First-principles data

compound & symmetry & theory & v_t (polycrystal) [km s⁻¹] & Debye temperature (elastic) [K] \\
\hline
Fe2PtPd & P4/mmm, tetragonal & HSE06 & 2.445 & 336.6 \\